- Mo2N [I41/amd], dissolved Si, rich limits set by the pure elements or spontaneous vacancies, ignoring other compounds: PBEsol on r2SCAN geometries (remark: the same calculation in r2SCAN missed its lab check; the host's order may not be its lowest; the perfect host can distort, which makes this less sure; may not be converged with the cell's size; this route is in doubt) Q (V_Mo mechanism, equilibrium, Mo-rich, from the most stable site) 2.75 eV, activation energy for Mo-vacancy-mediated diffusion at equilibrium under N-rich conditions, referenced to the most stable site 2.45 eV